DFT results

anatase (TiO2), substitutional Ni impurity at the Ti site (Ni_Ti), total magnetic moment 0 μB for q = 0 and 1 μB for q = -1 / HSE (remark: the same atoms are lower as another defect; such barriers missed their lab check, and real ones can be far lower) / electron capture barrier from Marcus theory (initial charge state 0) 0.70 eV
zinc-blende SiGe (F-43m), B on Si's site next to a vacancy of Si, an ordered alloy, net spin 2 μB at charge -1 and 1 μB at charge -2 / DD-r²SCAN (remark: the spin is unsure; the pair isn't bound at some charges; other motions may carry the capture; such barriers missed their lab check, and real ones can be far lower) / nonradiative hole capture barrier in the Marcus approximation, charge state -2 before capture 0.72 eV
monoclinic ZrO2 (P21/c), substitutional Se impurity at the O site (Se_O), O site with Zr coordination number 3 and average bond distance 2.09 Å, supercell moment 1 μB for charge +3, 0 μB for charge +2 / HISS (remark: it has rearranged away from the named sites; one charge is never the lowest (negative U); such barriers missed their lab check, and real ones can be far lower) / electron capture barrier from Marcus theory (initial charge state +3) 2.40 eV
InGaZnO4 (P2/m), N on O's site next to a vacancy of Zn, with its cations ordered, on the O site with 2 Ga + 2 Zn neighbours at a mean 1.99 Å, net spin 1 μB at charge +2 and 2 μB at charge +1, in a metastable form at charge +2 / r²SCAN (remark: the same atoms are lower as another defect; from an extrapolated curve; such barriers missed their lab check, and real ones can be far lower) / electron capture barrier from Marcus theory (initial charge state +2) 0.01 eV / nonradiative hole capture barrier in the Marcus approximation, charge state +1 before capture 0.15 eV
diamond-cubic Ge (Fd-3m), Ga on Ge's site next to S on Ge's site, net spin 0 μB at charge +1 and 1 μB at charge 0 / DD-r²SCAN (remark: depends on the cell's size; such barriers missed their lab check, and real ones can be far lower) / electron capture barrier from Marcus theory (initial charge state +1) 0.29 eV / classical barrier for hole capture at charge state 0 (configuration-coordinate diagram) 0.94 eV / nonradiative hole capture barrier in the Marcus approximation, charge state 0 before capture 1.60 eV
α-Al2O3 (R-3c), interstitial Ag, net spin 1 μB at charge +2 and 0 μB at charge +1 / r²SCAN (remark: the same atoms are lower as another defect; such barriers missed their lab check, and real ones can be far lower) / nonradiative hole capture barrier in the Marcus approximation, charge state +1 before capture 0.00 eV
ZrHfO4 (Pc), substitutional La impurity at the Zr site (La_Zr), total magnetic moment 1 μB for q = 0 and 0 μB for q = -1 / HSE (remark: the same atoms are lower as another defect; from an extrapolated curve; such barriers missed their lab check, and real ones can be far lower) / electron capture barrier from Marcus theory (initial charge state 0) 2.37 eV
A-La2O3, substitutional Cr impurity at the La site (Cr_La), total magnetic moment 1 μB for q = +4 and 0 μB for q = +3 / HSE (remark: an unsure charge correction; the host also self-traps holes; from an extrapolated curve; such barriers missed their lab check, and real ones can be far lower) / nonradiative hole capture barrier in the Marcus approximation, charge state +3 before capture 0.12 eV
AlAs, As vacancy (V_As), total magnetic moment 1 μB for q = +2 and 0 μB for q = +1 / HSE (remark: one charge is never the lowest (negative U); other motions may carry the capture; from an extrapolated curve; such barriers missed their lab check, and real ones can be far lower) / electron capture barrier from Marcus theory (initial charge state +2) 0.52 eV
Si, Si interstitial adjacent to a substitutional Au dopant (Si_i–Au_Si), total magnetic moment 1 μB for q = 0 and 0 μB for q = -1, metastable configuration at q = 0 / DD-r²SCAN (remark: it has rearranged away from the named sites; one charge is never the lowest (negative U); other motions may carry the capture; the carrier changes its orbital on the way; one vibration describes it poorly; such barriers missed their lab check, and real ones can be far lower) / nonradiative hole capture barrier in the Marcus approximation, charge state -1 before capture 0.04 eV
4H-SiC (P63mc), C vacancy adjacent to a substitutional P impurity at the Si site (V_C–P_Si), Si at the h site, C at the k site, total moment 0 μB for q = +3 and 1 μB for q = +2, metastable geometry for q = +2 / HSE (remark: the pair isn't bound at some charges; such barriers missed their lab check, and real ones can be far lower) / electron capture barrier from Marcus theory (initial charge state +3) 1.85 eV / classical barrier for hole capture at charge state +2 (configuration-coordinate diagram) 0.01 eV / nonradiative hole capture barrier in the Marcus approximation, charge state +2 before capture 0.01 eV
bixbyite In2O3 (Ia-3), In vacancy adjacent to a substitutional Ga impurity at the In site (V_In–Ga_In), at In sites with 6 O neighbors (average 2.19 Å) and 6 O neighbors (average 2.19 Å), spin moment 3 μB in the +2 charge state and 2 μB in the +1 charge state / HSE (remark: the same atoms are lower as another defect; the carrier changes its orbital on the way; such barriers missed their lab check, and real ones can be far lower) / electron capture barrier from Marcus theory (initial charge state +2) 0.29 eV
α-quartz SiO2 (P3221), F interstitial defect adjacent to a substitutional Al impurity at the Si site (F_i–Al_Si), total magnetic moment 1 μB for q = +1 and 0 μB for q = 0 / r²SCAN (remark: the same atoms are lower as another defect; one charge would lose its carrier to a band; depends on the cell's size; from an extrapolated curve; such barriers missed their lab check, and real ones can be far lower) / nonradiative hole capture barrier in the Marcus approximation, charge state 0 before capture 0.22 eV
ZnO, Zn vacancy adjacent to a substitutional Ga impurity at the Zn site (V_Zn–Ga_Zn), total magnetic moment 2 μB for q = +1 and 1 μB for q = 0 / r²SCAN (remark: less sure for a partly filled level; one charge would lose its carrier to a band; such barriers missed their lab check, and real ones can be far lower) / electron capture barrier from Marcus theory (initial charge state +1) 1.36 eV / classical barrier for hole capture at charge state 0 (configuration-coordinate diagram) 0.13 eV / nonradiative hole capture barrier in the Marcus approximation, charge state 0 before capture 0.13 eV
GaN, Ga vacancy adjacent to a substitutional In impurity at the Ga site (V_Ga–In_Ga), total magnetic moment 2 μB for q = +1 and 3 μB for q = 0 / HISS (remark: the same atoms are lower as another defect; may be a broken-symmetry spin state; the spin is unsure; the carrier's state changes on the way, so the curve is extrapolated; the carrier changes its orbital on the way; such barriers missed their lab check, and real ones can be far lower) / electron capture barrier from Marcus theory (initial charge state +1) 1.91 eV
beta-Si3N4, substitutional C impurity at the N site adjacent to a substitutional B impurity at the Si site (C_N–B_Si), N site with Si coordination number 3 and average bond distance 1.73 Å, supercell moment 1 μB for charge +1, 0 μB for charge 0 / HISS (remark: the carrier changes its orbital on the way; such barriers missed their lab check, and real ones can be far lower) / nonradiative hole capture barrier in the Marcus approximation, charge state 0 before capture 0.00 eV
zinc-blende ZnS, S vacancy (V_S), total magnetic moment 0 μB for q = +2 and 1 μB for q = +1 / DD-r²SCAN (remark: one charge is never the lowest (negative U); such barriers missed their lab check, and real ones can be far lower) / electron capture barrier from Marcus theory (initial charge state +2) 0.09 eV / classical barrier for hole capture at charge state +1 (configuration-coordinate diagram) 0.33 eV / nonradiative hole capture barrier in the Marcus approximation, charge state +1 before capture 0.40 eV
monoclinic HfO2 (P21/c), W on Hf's site next to a vacancy of O, on the O site with 3 Hf neighbours at a mean 2.08 Å, net spin 1 μB at charge +3 and 2 μB at charge +2 / DD-r²SCAN (remark: the spin is unsure; the pair isn't bound at some charges; such barriers missed their lab check, and real ones can be far lower) / electron capture barrier from Marcus theory (initial charge state +3) 1.17 eV
β-Ga2O3 (C2/m), substitutional Ca impurity at the Ga site (Ca_Ga), Ga site with O coordination number 6 and average bond distance 2.00 Å, supercell moment 1 μB for charge 0, 0 μB for charge -1 / HSE (remark: from an extrapolated curve; such barriers missed their lab check, and real ones can be far lower) / electron capture barrier from Marcus theory (initial charge state 0) 1.22 eV
wurtzite AlN (P63mc), P on N's site, net spin 1 μB at charge +1 and 0 μB at charge 0 / HISS (remark: such barriers missed their lab check, and real ones can be far lower) / nonradiative hole capture barrier in the Marcus approximation, charge state 0 before capture 0.05 eV
GaAs, As vacancy adjacent to a substitutional Se impurity at the As site (V_As–Se_As), total magnetic moment 0 μB for q = +2 and 1 μB for q = +1 / HISS (remark: one charge is never the lowest (negative U); the pair isn't bound at some charges; one vibration describes it poorly; such barriers missed their lab check, and real ones can be far lower) / electron capture barrier from Marcus theory (initial charge state +2) 0.04 eV / classical barrier for hole capture at charge state +1 (configuration-coordinate diagram) 0.14 eV / nonradiative hole capture barrier in the Marcus approximation, charge state +1 before capture 0.03 eV